Simulation summary

According to r²SCAN with semicore states, a Zn atom (bonded to 4 O at 1.91 to 2.05 Å) in a-InZnO (In:Zn = 1:1) (defect-free, quenched sample 7) (remark: such values missed their lab check; a learned potential made the glass) has an electric quadrupole interaction constant C_Q(⁶⁷Zn) of 27.2 MHz.

According to r²SCAN with semicore states, a Zn atom (bonded to 4 O at 1.97 to 2.04 Å) in a-InZnO (In:Zn = 2:1) (defect-free, quenched sample 7) (remark: such values missed their lab check; a learned potential made the glass) has an electric quadrupole interaction constant C_Q(⁶⁷Zn) of 14.7 MHz.

According to LAK on r²SCAN geometries, a Zn atom (bonded to 5 O; to 4 O without the defect; 3.54 Å from the defect) at interstitial H (charge -1; as H on metal; nearest metals Ga at 1.6 Å, Zn at 2.1 Å, Ga at 2.9 Å, Zn at 3.0 Å and Zn at 3.3 Å) in amorphous Ga-Zn oxide (Ga:Zn = 1:1) (remark: such values missed their lab check; a learned potential made the glass; usually not the lowest form at this charge) has an electric quadrupole interaction constant C_Q(⁶⁷Zn) of 15.3 MHz.

According to HSE06 on r²SCAN geometries, a Zn atom (bonded to 4 O; 3.39 Å from the defect) (the lower in coupling of 2 such) at an O vacancy holding one H (charge -1; as H on metal; the missing O was bonded to 1 Ga and 2 Zn; nearest metals Ga at 1.8 Å, Zn at 1.9 Å, Zn at 2.5 Å, Ga at 2.9 Å and Zn at 3.4 Å) in amorphous multicomponent oxide with In, Ga and Zn cations in a mole ratio of 1:3:6 (remark: such values missed their lab check; a learned potential made the glass; it may ionize in a larger cell; metals trap two of the electrons, and in HSE06 such forms are almost never as stable as charge +1) has an electric quadrupole interaction constant C_Q(⁶⁷Zn) of 13.6 MHz.